DFT results

When the transition state of the gas-phase ligand exchange Rh(Me-amd)(CO)2 + GeH4 → RhH(CO)2 + GeH3N(C(CH3)(NCH3))(CH3) (singlet path; Me-amd: N,N'-dimethylacetamidinate) is calculated with ωB97X-D3(BJ), the breaking Rh–N bond length is 2.05 angstrom, the Rh-N Mayer bond order (breaking bond) is 0.52, the breaking Ge–H bond length is 1.62 angstrom, the Ge-H Mayer bond order (breaking bond) is 0.60, the distance between the Rh and H atoms of the bond being made is 1.77 angstrom and the BO_Mayer(Rh–H) of the forming bond is 0.36.